DFT results

ordered Mg0.75Cd0.125Zn0.125O [No. 123] by DFT (PBE) => lattice constant a 4.364 Å, lattice constant c 8.680 Å, density 4.537 g/cm³, mean distance to the nearest neighbour 2.121 Å, shortest distance from O to its first shell of neighbours 2.022 Å, longest distance from O to its first shell of neighbours 2.318 Å
tin antimonide (SnSb) [No. 191], under 1.5 GPa by r2SCAN meta-GGA => lattice constant a 3.222 Å, lattice constant c 6.099 Å, density 7.282 g/cm³, mean distance to the nearest neighbour 3.050 Å, shortest distance from Sb to its first shell of neighbours 3.050 Å, longest distance from Sb to its first shell of neighbours 3.222 Å; vs lab value: SnSb (phase not stated) at ambient pressure: density 6.94 g/cm³
ordered In0.4Al0.6P0.4As0.6 [No. 8], uniaxial strain ∥ [001]: +0.8% by DFT (PBE) => lattice constant a 13.63 Å, lattice constant b 4.103 Å, lattice constant c 10.17 Å, density 4.020 g/cm³, mean distance to the nearest neighbour 2.456 Å, shortest distance from Al to its first shell of neighbours 2.369 Å
potassium magnesium yttrium nitride (KMgYN2) [No. 115] by DFT (PBEsol) => lattice constant a 4.109 Å, lattice constant c 6.290 Å, density 2.820 g/cm³, mean distance to the nearest neighbour 2.399 Å, shortest distance from Mg to its first shell of neighbours 2.233 Å, longest distance from Mg to its first shell of neighbours 2.233 Å
O4 Si1 Ti1 [No. 13], under 16 GPa by DFT (PBEsol) => lattice constant a 5.082 Å, lattice constant b 5.102 Å, lattice constant c 4.941 Å, density 4.198 g/cm³, mean distance to the nearest neighbour 1.774 Å, shortest distance from O to its first shell of neighbours 1.746 Å
TaSbO5 [Pm], at 6 GPa by r2SCAN meta-GGA => lattice constant a 3.802 Å, lattice constant b 3.767 Å, lattice constant c 6.877 Å, density 6.952 g/cm³, mean distance to the nearest neighbour 1.904 Å, mean distance from the Sb site to its 6 nearest neighbours 1.946 Å
NbSeI2, sheet by DFT (PBEsol) => lattice constant a 5.046 Å, lattice constant b 7.479 Å, mean distance to the nearest neighbour 2.557 Å, height between the outermost atoms 4.473 Å, shortest distance from Se to its first shell of neighbours 2.298 Å, longest distance from Se to its first shell of neighbours 2.298 Å
As1 F1 V1 [No. 65] by DFT (PBEsol) => lattice constant a 7.101 Å, lattice constant b 9.195 Å, lattice constant c 2.707 Å, density 5.443 g/cm³, mean distance to the nearest neighbour 2.170 Å
L21 FeCo2Ge, under 5 GPa by DFT (PBE) => lattice constant a 5.687 Å, density 8.898 g/cm³, mean distance to the nearest neighbour 2.462 Å, shortest distance from Ge to its first shell of neighbours 2.462 Å, longest distance from Ge to its first shell of neighbours 2.462 Å, change in volume -2.520 %; vs lab value: FeCo2Ge (Fm-3m) at ambient pressure: a = 5.738 Å (298 K)
intermetallic GaAl2 [No. 139] by DFT (PBEsol) (remark: doubtful: the k-mesh, or the interpolation on it, may be too coarse) => lattice constant a 2.925 Å, lattice constant c 11.66 Å, density 4.119 g/cm³, mean distance to the nearest neighbour 2.830 Å, shortest distance from Ga to its first shell of neighbours 2.846 Å, longest distance from Ga to its first shell of neighbours 2.925 Å
H1 Na1 O7 P2 Zn1 [No. 2], uniaxial strain ∥ [100]: +1.5% by DFT (PBE) => lattice constant a 6.688 Å, lattice constant b 6.579 Å, lattice constant c 6.847 Å, density 3.188 g/cm³, mean distance to the nearest neighbour 1.568 Å, shortest distance from Na to its first shell of neighbours 2.401 Å
Ta5NbC6 [Pmmm], -1.5% biaxial strain in the (001) plane by DFT (PBEsol) => lattice constant a 3.092 Å, lattice constant b 4.376 Å, lattice constant c 9.505 Å, density 13.81 g/cm³, mean distance to the nearest neighbour 2.188 Å, shortest distance from Ta to its first shell of neighbours 2.188 Å
TiSnS4 [Imma], -0.75% biaxial strain in the (100) plane by DFT (PBE) => lattice constant a 7.003 Å, lattice constant b 7.379 Å, lattice constant c 10.31 Å, density 3.677 g/cm³, mean distance to the nearest neighbour 2.479 Å, shortest distance from S to its first shell of neighbours 2.443 Å
Hf3Ti6Os4Co [P63/mmc] by DFT (PBE) => lattice constant a 8.189 Å, lattice constant c 8.277 Å
BaSrTi2O6 [Cm], -1% biaxial strain in the (001) plane by DFT (PBEsol) => lattice constant a 5.523 Å, lattice constant b 5.514 Å, lattice constant c 7.981 Å, density 5.694 g/cm³, mean distance to the nearest neighbour 2.066 Å, shortest distance from Sr to its first shell of neighbours 2.676 Å
intermetallic Ru2CoNi [No. 225], under 6 GPa by DFT (PBEsol) => lattice constant a 5.735 Å, density 11.26 g/cm³, mean distance to the nearest neighbour 2.483 Å, mean distance from the Ru site to its 8 nearest neighbours 2.483 Å
lithium cobalt oxide (LiCo3O6) [No. 12] by DFT (PBEsol) => lattice constant a 4.817 Å, lattice constant b 8.315 Å, lattice constant c 5.100 Å, density 4.797 g/cm³, mean distance to the nearest neighbour 1.886 Å, β of the conventional cell 108.6 °
tungsten telluride (WTe2), two-dimensional (2D) nanosheet by DFT (PBEsol) => lattice constant a 3.488 Å, mean distance to the nearest neighbour 2.708 Å, height between the outermost atoms 3.622 Å
Co1 O1 Pd1 S1 [No. 160], +2% (11-20) biaxial strain by DFT (PBEsol) => lattice constant a 3.047 Å, lattice constant c 19.45 Å, density 6.941 g/cm³, mean distance to the nearest neighbour 2.036 Å, longest distance from O to its first shell of neighbours 2.031 Å, strain normal to the (11-20) plane -2.017 %
ordered InAs0.5Sb0.5 [No. 115], +1% (001) biaxial strain by DFT (PBEsol) => lattice constant a 4.510 Å, lattice constant c 6.220 Å, density 5.595 g/cm³, mean distance to the nearest neighbour 2.711 Å, shortest distance from Sb to its first shell of neighbours 2.800 Å, longest distance from Sb to its first shell of neighbours 2.800 Å
NiTa2O6 [P42/mnm], no spin by DFT-LDA => lattice constant a 4.660 Å, lattice constant c 8.936 Å, density 8.841 g/cm³, mean distance to the nearest neighbour 1.979 Å; vs lab value: NiTa2O6 (trirutile, P42/mnm): a = 4.7, c = 9.1 Å
Cl1 O2 W1 [No. 123] by DFT-LDA (remark: doubtful) => lattice constant a 3.746 Å
magnesium manganese fluoride (MgMnF4) [No. 65], uniaxial strain ∥ [010]: +2% by DFT (PBE) => lattice constant a 6.850 Å, lattice constant b 7.003 Å, lattice constant c 3.185 Å, density 3.374 g/cm³, mean distance to the nearest neighbour 2.048 Å, shortest distance from Mg to its first shell of neighbours 2.012 Å
O1 S1 Ti2 [No. 44], uniaxial strain ∥ [100]: +2% by DFT (PBEsol) => lattice constant a 3.045 Å, lattice constant b 6.066 Å, lattice constant c 5.290 Å, density 4.887 g/cm³, mean distance to the nearest neighbour 2.255 Å, shortest distance from O to its first shell of neighbours 2.224 Å